compound & system & method & remark & E(+/0) - E_VBM [eV] & E_CBM - E(+/0) [eV] \\
\hline
GaAs & S_{As}-V_{As}, spin state with total moment 1 μB for defect charge +1 and 0 μB for defect charge 0 & r²SCAN & one charge is never the lowest (negative U); this method missed its lab check & 0.18 & 0.78 \\